Computed values

Na2H(OH) in No. 8; r2SCAN; formation energy -1.0 eV/atom
BaPdGe in No. 198; r²SCAN, from the optical spectrum; plasma energy of the free electrons 2.14 eV
Li4Sr3Ti2N6 in No. 12; r²SCAN with independent particles and HSE06's gap, at long wavelengths; long-wave birefringence by independent particles 0.145; long-wave refractive index by independent particles 2.28
KOH in No. 14; HSE06, of the electrons alone, at long wavelengths; birefringence 0.014; refractive index 1.499 [measured: KOH (orthorhombic): refractive index 1.497 (at 589 nm, greatest principal value)]
TlAsS4 in No. 30; HSE06; calculated least direct gap 1.14 eV
Bi2MgI2 in R-3m; rev-vdW-DF2; density 6.20 g/cm³; energy above competing phases 67 meV/atom
PbGe3S4 in No. 6; vdW-DF-cx; volume 21 Å³/atom
ThNF in P4/nmm; HSE06; formation energy -3.0 eV/atom
SiAsCl in No. 58; HSE06; calculated least direct gap 3.01 eV
LaPd2SiP in No. 107; phonons alone in r²SCAN, at 300 K; mean free path of electrons at 300 K in r2SCAN 7.0 nm
HfTiH3 in No. 160; r2SCAN; formation energy -0.5 eV/atom
LiBe2F5 in No. 5; r²SCAN+rVV10; density 2.23 g/cm³; cohesive energy 5.10 eV/atom